DFT results

Crystal  Case  Theory  Remark  Standard electrode potential vs SHE [V]
the aqueous half-reaction [SeO4]²⁻ + 2 H⁺ + 2 e⁻ ⇌ [SeO3]²⁻ + H2O  -  LC-ωPBE-D3(BJ)/SMD//B3LYP-D4 with no outer waters  the same calculation in ωB97M-V/SMD missed its lab check; the method's mean absolute error on like measurements is 0.44 V  0.55
aqueous half-reaction [Ti(OH)4(H2O)2] + H⁺ + e⁻ ⇌ [Ti(OH)3(H2O)3]  -  ωB97M-V/SMD//B3LYP-D4 with 12 explicit outer waters  the method's mean absolute error on like measurements is 0.19 V  0.03
the aqueous half-reaction [MoOCl2(OH)(H2O)2] + H⁺ + e⁻ ⇌ [MoOCl2(H2O)3]  -  r2SCAN-D4/SMD//B3LYP-D4 with 12 explicit outer waters  the method's mean absolute error on like measurements is 0.30 V  -0.47
aqueous half-reaction [Cu(C3H4N2)2(H2O)3]²⁺ + e⁻ ⇌ [Cu(C3H4N2)2]⁺ + 3 H2O  ligand, in any protonation state: imidazole  PBE0-D3(BJ)/SMD//B3LYP-D4 with 12 explicit outer waters  the method's mean absolute error on like measurements is 0.19 V  0.43
aqueous half-reaction [MoO(H2O)5]²⁺ + e⁻ ⇌ [Mo(OH)2(H2O)4]⁺  -  PBE0-D3(BJ)/SMD//B3LYP-D4 with no outer waters and a literature proton hydration energy  the same calculation in ωB97M-V/SMD missed its lab check; the method's mean absolute error on like measurements is 0.38 V  -0.12
aqueous half-reaction [Cr(OH)(H2O)5]²⁺ + e⁻ ⇌ [Cr(OH)(H2O)4]⁺ + H2O  -  ωB97M-V/SMD//B3LYP-D4 with 12 explicit outer waters  the method's mean absolute error on like measurements is 0.19 V  -0.63
the aqueous half-reaction [Ce(OH)3(H2O)4]⁺ + e⁻ ⇌ [Ce(OH)3(H2O)3] + H2O  -  r2SCAN-D4/SMD//B3LYP-D4 with no outer waters and a literature proton hydration energy  the same calculation in ωB97M-V/SMD missed its lab check; the method's mean absolute error on like measurements is 0.26 V; Ce's f orbital was held fixed, which can move it by several kJ/mol  -0.43
aqueous half-reaction [VO2Cl2]⁻ + H2O + H⁺ + e⁻ ⇌ [VOCl2(OH)(H2O)]⁻  -  LC-ωPBE-D3(BJ)/SMD//B3LYP-D4 with no outer waters  the same calculation in ωB97M-V/SMD missed its lab check; the method's mean absolute error on like measurements is 0.44 V  0.79